Calculated properties

r²SCAN+rVV10 gives one H2O molecule in densified a-SiO2 (single-cell bottleneck in a ring containing 7 silicon and 7 oxygen atoms, center-to-nearest-atom distance 2.16 Å in the pristine glass, closest approach 1.87 Å between H and O) (remark: the glass is a bond-switching model; a lower path may be missing) a jump length across the barrier of 3.8 Å, a largest shift in position of a glass atom from before to after the hop of 0.4 Å, a hopping barrier for that one jump from its shallower minimum, using coarser settings of 0.51 eV and a ΔE‡ for that one hop from the deeper to the shallower site (coarser settings) of 1.02 eV.